Simulation summary

We ran PET-OMAD-S (machine-learned potential) on Cd2BeSeTe2 [Imm2] and found that its bulk modulus is 49 GPa.

When CaSnS2 [P4/mmm] is calculated with PET-OMat-S (machine-learned potential), the bulk modulus is 55 GPa.

When NaZn2AlS4 [I-42m] is calculated with MACE-MPA-0 (machine-learned potential), the bulk modulus is 57 GPa.

When Nb$_{2}$Os [P$\bar{3}$m1, trigonal] is calculated with hybrid DFT (HSE06), the bulk modulus is 265 GPa.

When Zr$_{2}$VC$_{3}$ [P$\bar{3}$m1, trigonal] is calculated with DFT-PBEsol, the bulk modulus is 258 GPa.

We ran hybrid DFT (HSE06) on HfAuAl [P$\bar{6}$m2, hexagonal] and found that its bulk modulus is 142 GPa.

When MgTiCu$_{4}$ [Cmmm, orthorhombic] is calculated with DFT-PBEsol, the bulk modulus is 129 GPa.

We ran SevenNet-l3i5 (machine-learned potential) on YScCd [I4mm] and found that its bulk modulus is 42 GPa.